Simulation summary

Calculations on half-Heusler MgPtSb(110) surface (6.7 Å thick film) with PET-OMAD-S (machine-learned potential) yield a surface energy per unit area of 0.98 J/m2.
With PBE0, we obtain for ordered Hf₀.₅Ti₀.₅O₂ (I4̄m2, tetragonal) a calculated bandgap of 4.46 eV. As measured, Hf0.5Ti0.5O2 (orthorhombic, Pbcn) has an optical gap of 3.42 eV (film, annealed, indirect allowed transition, XPS Hf:Ti 0.38:0.62, optical absorption).
Calculations on a neutral Hf vacancy (site 1 of 2) in Hf3ZrO8 (Amm2) (24-atom cell, from the pure elements) with optB86b-vdW (remark: doubtful: it includes the strain energy of another functional's geometry) yield an E_f of 17.45 eV.
With DFT (PBEsol), we obtain for C substituting for N in MoN (P63/mmc) (1 in 16) a ΔE_sub of 0.48 eV.
With DFT (PBEsol), we obtain for a (001)-oriented slab of NiAs₂ (~9 Å thick, outermost Ni replaced by Co) a mean nearest-neighbour (NN) spacing of 2.263 Å, a distance between the outermost atomic planes of 6.872 Å and a distance from a substituted site to the nearest host atom in the film of 2.216 Å.
Calculations on the (11-20) surface of PtTe (R-3m) (4.0 Å film) with MACE-MPA-0 (machine-learned potential) yield a surface energy per unit area of 0.71 J/m2.
With r²SCAN+D3(BJ), we obtain for the point defect Cuᵢ⁰ in ordered AlSe₀.₇₅S₀.₂₅ (P3m1, trigonal) (supercell of 32 atoms) (remark: doubtful) a net μ_spin per cell of 0.333 Bohr magnetons and a maximum local spin moment of 0.019 Bohr magnetons.
Calculations on ordered Sc₀.₅In₀.₅N(112̄0) surface (P3m1, trigonal) (7.1 Å thick film) with HSE06 hybrid DFT yield a calculated bandgap of 2.34 eV.
Calculations on an ultrathin sheet of WMoS₂Se₂ (Pm, monoclinic) (thickness 1 layer) with DFT-LDA yield an electron affinity (EA) of 4.25 eV.
Calculations on the point defect Fe_Ti (6-fold site) in Pb₃ZrTi₂O₉ (Pm, monoclinic) (1 in every 4 substituted) with DFT (PBEsol) yield a lattice parameter along the a axis of 5.721 Å, a lattice parameter b of 4.023 Å, a unit-cell edge length c of 8.845 Å, a ⟨d_NN⟩ (dopant site, 6-fold coordination) of 1.951 Å and a relative change in volume per atom of -0.977 %.
With DFT (PBEsol), we obtain for AgLiCl₂(101̄0) surface (R3̄m, rhombohedral) (4.3 Å thick film) a mean nearest-neighbour (NN) spacing of 2.431 Å, a slab thickness d between the centres of the outermost atoms of 3.743 Å and a shortest interatomic distance of 2.276 Å.
Calculations on Mg5Al2Zn (Amm2) with SevenNet-l3i5 (machine-learned potential) yield an isotropic shear modulus μ (Hill approximation) of 8.71 GPa, a Young's modulus E in the Hill approximation of 24.53 GPa, a highest Γ-point phonon frequency of the simulation cell of 246.1 1/cm, an enthalpy of mixing ΔH_mix from the Amm2 end members Mg₅Al₃ and Mg₅Zn₃ of -0.687 meV/atom, a ν_VRH of 0.409 and a polycrystalline P-wave velocity of 4.741 km s⁻¹.